Computed values

- LaInO3 (lanthanum indium oxide) in #185: r²SCAN Bader partial charge averaged over La sites 2.16 e, Bader partial charge averaged over In sites 1.88 e, Bader partial charge averaged over O sites -1.35 e
- GaTiV2 in #63: r²SCAN Bader partial charge averaged over Ti sites 1.19 e, Bader partial charge averaged over V sites 0.18 e, Bader partial charge averaged over Ga sites -1.55 e
- SrCu2TiS4 in I222: r²SCAN Bader partial charge averaged over Sr sites 1.59 e, Bader partial charge averaged over Cu sites 0.44 e, Bader partial charge averaged over Ti sites 1.80 e, Bader partial charge averaged over S sites -1.07 e
- CuEu2S3 in #62: r²SCAN Bader partial charge averaged over Eu sites 1.65 e, Bader partial charge averaged over Cu sites 0.44 e, Bader partial charge averaged over S sites -1.25 e
- B17H17S2 in #2: r2SCAN+rVV10 Bader partial charge averaged over B sites 0.71 e, Bader partial charge averaged over H sites -0.59 e, Bader partial charge averaged over S sites -1.01 e
- In3Ir2Sr4 in #12: r²SCAN Bader partial charge averaged over Sr sites 1.23 e, Bader partial charge averaged over Ir sites -1.71 e, Bader partial charge averaged over In sites -0.50 e
- INiO6Rb2 in #12: r²SCAN Bader partial charge averaged over Rb sites 0.90 e, Bader partial charge averaged over Ni sites 1.36 e, Bader partial charge averaged over I sites 3.49 e, Bader partial charge averaged over O sites -1.11 e
- MgNiPdZn in #216: r²SCAN Bader partial charge averaged over Mg sites 1.59 e, Bader partial charge averaged over Ni sites -0.57 e, Bader partial charge averaged over Pd sites -1.16 e, Bader partial charge averaged over Zn sites 0.14 e